{"compound": "NaPb₂IO₆", "space_group": "No. 225", "method": "r2SCAN meta-GGA", "O 2p orbital occupancy per atom": 5.0, "occupied O 2p band centre relative to the VBM [eV]": -2.10}
{"compound": "C₁₀H₁₆Li₄N₂O₁₀", "space_group": "No. 2", "method": "r2SCAN+rVV10", "C 2p orbital occupancy per atom": 2.4, "occupied C 2p band centre relative to the VBM [eV]": -5.52, "O 2p orbital occupancy per atom": 4.9, "occupied O 2p band centre relative to the VBM [eV]": -3.50, "N 2p orbital occupancy per atom": 3.4, "occupied N 2p band centre relative to the VBM [eV]": -3.68}
{"compound": "BaTeSe2", "space_group": "P2/m", "method": "r2SCAN+rVV10", "Ba 5p orbital occupancy per atom": 6.0, "occupied Ba 5p band centre relative to the VBM [eV]": -13.44, "Te 5s orbital occupancy per atom": 2.0, "occupied Te 5s band centre relative to the VBM [eV]": -11.07, "Te 5p orbital occupancy per atom": 3.8, "occupied Te 5p band centre relative to the VBM [eV]": -3.23}
{"compound": "Ti2Fe2Ir2ZnAl", "space_group": "P-4m2", "method": "r2SCAN meta-GGA", "Zn 3d orbital occupancy per atom": 9.9, "occupied Zn 3d band center relative to the Fermi level [eV]": -7.11, "Al 3p orbital occupancy per atom": 2.5, "occupied Al 3p band center relative to the Fermi level [eV]": -3.72}
{"compound": "C12H30I4N2", "space_group": "C2/m", "method": "r2SCAN+rVV10", "I 5p orbital occupancy per atom": 5.4, "occupied I 5p band centre relative to the VBM [eV]": -0.83}
{"compound": "Ca2CuZn2Sb3", "space_group": "P63/mmc", "method": "r2SCAN+rVV10", "Sb 5p orbital occupancy per atom": 4.7, "occupied Sb 5p band center relative to the Fermi level [eV]": -3.10}
{"compound": "NaTl2CdCl5", "space_group": "Cmc21", "method": "r2SCAN+rVV10", "Tl 6s orbital occupancy per atom": 1.9, "occupied Tl 6s band centre relative to the VBM [eV]": -3.16, "Tl 6p orbital occupancy per atom": 0.8, "Cd 4d orbital occupancy per atom": 10, "occupied Cd 4d band centre relative to the VBM [eV]": -7.41, "Cl 3p orbital occupancy per atom": 5.6}
{"compound": "Ca₂Ir₄AlGe₃", "space_group": "No. 115", "method": "r2SCAN meta-GGA", "Ge 4p orbital occupancy per atom": 3.0, "occupied Ge 4p band center relative to the Fermi level [eV]": -4.20}
{"compound": "Sr₈Pd₃In₄N₅", "space_group": "No. 71", "method": "r2SCAN meta-GGA", "N 2p orbital occupancy per atom": 4.6, "occupied N 2p band center relative to the Fermi level [eV]": -2.12}
{"compound": "BaYCuSi₃", "space_group": "No. 69", "method": "r2SCAN meta-GGA", "Si 3p orbital occupancy per atom": 3.3, "occupied Si 3p band center relative to the Fermi level [eV]": -3.27}
{"compound": "Li₄InOsO₆", "space_group": "No. 5", "method": "r2SCAN meta-GGA", "O 2p orbital occupancy per atom": 5.1, "occupied O 2p band centre relative to the VBM [eV]": -3.35}
{"compound": "Cs₂(UO₂)₂(SO₄)₃", "space_group": "No. 113", "method": "r2SCAN meta-GGA", "S 3p orbital occupancy per atom": 1.2, "occupied S 3p band centre relative to the VBM [eV]": -6.08, "O 2p orbital occupancy per atom": 4.7, "occupied O 2p band centre relative to the VBM [eV]": -2.69}
{"compound": "BaAu₂In₅", "space_group": "No. 12", "method": "r2SCAN meta-GGA", "In 5p orbital occupancy per atom": 2.2, "occupied In 5p band center relative to the Fermi level [eV]": -3.44}
{"compound": "Ba₆Rh₂PtAu", "space_group": "No. 146", "method": "r2SCAN meta-GGA", "Au 5d orbital occupancy per atom": 9.9, "occupied Au 5d band center relative to the Fermi level [eV]": -4.67}
{"compound": "Y₃CuAu₃", "space_group": "No. 44", "method": "r2SCAN meta-GGA", "Y 4d orbital occupancy per atom": 2.1, "occupied Y 4d band center relative to the Fermi level [eV]": -2.42, "Cu 3d orbital occupancy per atom": 9.7, "occupied Cu 3d band center relative to the Fermi level [eV]": -3.03, "Au 5d orbital occupancy per atom": 9.6, "occupied Au 5d band center relative to the Fermi level [eV]": -5.15}
{"compound": "ZrAl8C7", "space_group": "R-3m", "method": "r2SCAN meta-GGA", "Zr 4d orbital occupancy per atom": 2.7, "Al 3p orbital occupancy per atom": 1.5, "C 2p orbital occupancy per atom": 3.8, "occupied C 2p band center relative to the Fermi level [eV]": -2.95}
{"compound": "Ba2Zn5In", "space_group": "Cmcm", "method": "r2SCAN meta-GGA", "In 5p orbital occupancy per atom": 3.2, "occupied In 5p band center relative to the Fermi level [eV]": -1.50}
{"compound": "TiAuSn", "space_group": "No. 186", "method": "r2SCAN meta-GGA", "Ti 3d orbital occupancy per atom": 2.9, "occupied Ti 3d band center relative to the Fermi level [eV]": -1.62, "Au 5d orbital occupancy per atom": 9.6, "occupied Au 5d band center relative to the Fermi level [eV]": -5.91, "Sn 5s orbital occupancy per atom": 1.5, "occupied Sn 5s band center relative to the Fermi level [eV]": -8.62}
{"compound": "Dy₂Pd₂Cd", "space_group": "No. 127", "method": "r2SCAN meta-GGA", "Dy 5d orbital occupancy per atom": 2.1, "occupied Dy 5d band center relative to the Fermi level [eV]": -2.39, "Pd 4d orbital occupancy per atom": 9.3, "occupied Pd 4d band center relative to the Fermi level [eV]": -3.49, "Cd 4d orbital occupancy per atom": 9.9, "occupied Cd 4d band center relative to the Fermi level [eV]": -8.90}
{"compound": "Ba7Hf(BO3)6", "space_group": "R-3", "method": "r2SCAN meta-GGA", "O 2p orbital occupancy per atom": 5.1, "occupied O 2p band centre relative to the VBM [eV]": -2.35}
{"compound": "eringaite (calcium scandium silicate)", "method": "r2SCAN meta-GGA", "Sc 3d orbital occupancy per atom": 1.2, "occupied Sc 3d band centre relative to the VBM [eV]": -2.71, "Si 3p orbital occupancy per atom": 0.9, "occupied Si 3p band centre relative to the VBM [eV]": -3.81, "O 2p orbital occupancy per atom": 5.2, "occupied O 2p band centre relative to the VBM [eV]": -2.12}
{"compound": "Pt₂CuSn", "space_group": "No. 139", "method": "r2SCAN meta-GGA", "Pt 5d orbital occupancy per atom": 9.1, "occupied Pt 5d band center relative to the Fermi level [eV]": -3.85, "Cu 3d orbital occupancy per atom": 9.8, "occupied Cu 3d band center relative to the Fermi level [eV]": -2.88, "Sn 5s orbital occupancy per atom": 1.4, "occupied Sn 5s band center relative to the Fermi level [eV]": -8.92}
{"compound": "Sr2CrF6", "space_group": "P42/mnm", "method": "r2SCAN+U", "Cr 3d orbital occupancy per atom": 4.3, "occupied Cr 3d band centre relative to the VBM [eV]": -1.79, "F 2p orbital occupancy per atom": 5.8, "occupied F 2p band centre relative to the VBM [eV]": -5.92}
{"compound": "SrMg₅In₆", "space_group": "No. 65", "method": "r2SCAN meta-GGA", "In 5s orbital occupancy per atom": 1.5, "occupied In 5s band center relative to the Fermi level [eV]": -5.26, "In 5p orbital occupancy per atom": 2.7, "occupied In 5p band center relative to the Fermi level [eV]": -2.61}